## Ga2AlPAs2 [Cm], (010) surface, 4.0 Å film
r²SCAN results
surface energy σ: 0.65 J m⁻²

## (010)-oriented HfTiN surface [Cmmm], 11.2 Å thick film
AM05 results
remark: doubtful: it includes the strain energy of another functional's geometry
surface energy σ: 2.97 J m⁻²

## (11-20)-oriented ZrMoN2 surface [P-6m2], 4.5 Å thick film
MACE-MPA-0 (machine-learned potential) results
surface energy σ: 1.42 J m⁻²

## TaMoN2 [P3m1], (11-20) surface, 6.1 Å film
PBE results
remark: doubtful: it includes the strain energy of another functional's geometry
surface energy σ: 1.21 J m⁻²

## CoNbO4 [C2/m], (110) surface, 7.2 Å film
PET-MAD-S 1.6 (machine-learned potential) results
surface energy σ: 0.99 J m⁻²

## (10-10)-oriented MgScPtSi surface [P6_3mc], 3.7 Å thick film
PBEsol results
surface energy σ: 1.65 J m⁻²

## Al [Fm-3m], (001) surface, 8.1 Å film
SevenNet-0 (machine-learned potential) results
surface energy σ: 0.70 J m⁻²
experimental value: Al (fcc, Fm-3m): mean surface energy = 1.169 J/m² (polycrystal, ultrasonic measurement)

## (100)-oriented V3B4 surface [Immm], 7.4 Å thick film
PBE results
remark: doubtful: it includes the strain energy of another functional's geometry
surface energy σ: 3.80 J m⁻²

## (100)-oriented ordered Ga0.5Al0.5N surface [P-4m2], 14.1 Å thick film
LDA results
remark: doubtful: it includes the strain energy of another functional's geometry
surface energy σ: 2.33 J m⁻²

## Co2ZrSi2 [I4/mmm], (100) surface, 5.6 Å film
PBE results
surface energy σ: 2.69 J m⁻²

## (010)-oriented RbKCu2O4 surface [Amm2], 9.4 Å thick film
MACE-MPA-0+D3(BJ) (machine-learned potential) results
surface energy σ: 0.39 J m⁻²

## (010)-oriented monoclinic Ga2S3 surface, 6.6 Å thick film
PBEsol results
remark: doubtful: it includes the strain energy of another functional's geometry
surface energy σ: 0.42 J m⁻²

## (111)-oriented Ru surface [Fm-3m], 10.9 Å thick film
EAM (force field) results
surface energy σ: 2.67 J m⁻²

## (11-20)-oriented ordered Cd0.8Hg0.2S surface [R3m], 6.2 Å thick film
PBEsol+D3(BJ) results
remark: doubtful: it includes the strain energy of another functional's geometry
surface energy σ: 0.70 J m⁻²

## (110)-oriented NbC surface [F-43m], 10.2 Å thick film
PET-OMat-S (machine-learned potential) results
surface energy σ: 1.79 J m⁻²
experimental value: NbC (Fm-3m): mean surface energy = 2.35 J/m²

## (11-20)-oriented Sn2CSi surface [P3m1], 7.8 Å thick film
PBE results
surface energy σ: 0.53 J m⁻²

## SnSi2C3 [Imm2], (100) surface, 4.9 Å film
PET-MAD-S 1.6 (machine-learned potential) results
surface energy σ: 2.49 J m⁻²

## ZrTa4C5 [C2/m], (100) surface, 18.3 Å film
r²SCAN results
remark: doubtful: it includes the strain energy of another functional's geometry
surface energy σ: 3.66 J m⁻²

## HfSiC2 [R3m], (11-20) surface, 6.6 Å film
LDA results
remark: doubtful: it includes the strain energy of another functional's geometry
surface energy σ: 1.99 J m⁻²

## (11-20)-oriented ordered NiSb0.5As0.5 surface [P-6m2], 9.4 Å thick film
r²SCAN results
remark: doubtful: it includes the strain energy of another functional's geometry
surface energy σ: 1.00 J m⁻²

## (110)-oriented SnPbS2 surface [P4/mmm], 11.7 Å thick film
PET-OMat-S (machine-learned potential) results
surface energy σ: 0.05 J m⁻²

## ZrNiSi2 [Pmn21], (100) surface, 3.8 Å film
PBE results
remark: doubtful: it includes the strain energy of another functional's geometry
surface energy σ: 1.55 J m⁻²

## (110)-oriented zircon-type ZrSiO4 surface, 4.7 Å thick film
RPBE results
surface energy σ: 1.03 J m⁻²

## (001)-oriented SrCaSi surface [Pnma], 9.0 Å thick film
PBE results
remark: doubtful: it includes the strain energy of another functional's geometry
surface energy σ: 0.74 J m⁻²

## (001)-oriented PdNi surface [Pmmn], 10.8 Å thick film
PBE results
surface energy σ: 1.56 J m⁻²

## CoWP [Pnma], (010) surface, 3.8 Å film
PBEsol results
remark: doubtful: it includes the strain energy of another functional's geometry
surface energy σ: 2.63 J m⁻²

## (110)-oriented TiCo2Mn surface [Fm-3m], 6.0 Å thick film
LDA results
surface energy σ: 2.63 J m⁻²

## (110)-oriented NiCuAl2 surface [P4/mmm], 6.2 Å thick film
PET-MAD-S 1.6 (machine-learned potential) results
surface energy σ: 1.39 J m⁻²

## (010)-oriented ordered Ge0.5Si0.5O2 surface [Cmmm], 6.1 Å thick film
WC results
remark: doubtful: it includes the strain energy of another functional's geometry
surface energy σ: 0.89 J m⁻²

## (010)-oriented TiNbO4 surface [Cmmm], 10.2 Å thick film
PBE results
surface energy σ: 0.46 J m⁻²

## (110)-oriented B2 IrAl surface, 4.2 Å thick film
PBE results
remark: doubtful: it includes the strain energy of another functional's geometry
surface energy σ: 2.17 J m⁻²

## (010)-oriented Hg2Zn3SeTe4 surface [Imm2], 4.3 Å thick film
LDA results
surface energy σ: 0.31 J m⁻²